Mo(CH2CCH2)Cp(CO)2 adsorbed on Mo(321) / optB88-vdW//rev-vdW-DF2 (remark: the same calculation in rev-vdW-DF2 missed its lab check) / formation energy taking Mo(s), CH4(g), H2O(g) and H2(g) as the reference states: 7.21 eV
adsorbed CFCO on Rh(211) / r2SCAN+rVV10//rev-vdW-DF2 (remark: the same calculation in rev-vdW-DF2 missed its lab check; the slab's lower magnetic state isn't used) / E_form using H2O, CH4, HF and H2 gases as references: 2.84 eV
adsorbed CHCHCHCHC on Ni(111) / rev-vdW-DF2 (remark: this method missed its lab check) / formation energy with CH4(g) and H2(g) as reference states: 5.12 eV
O_i in low-density a-InGaZnO4 (ρ = 4.75 g/cm³), at a site where it rests at charge 0 as a peroxide ion, with O bonded to Ga at 1.84 Å, and O bonded to Zn at 1.90 Å, In at 2.18 Å, Fermi level at the conduction band minimum, against ½O2 / r2SCAN (remark: a learned potential made the glass; not checked against measurements, and a related check on crystals missed; one site in one model) / E_f (q = 0): 0.64 eV / E_f (q = -2): -1.03 eV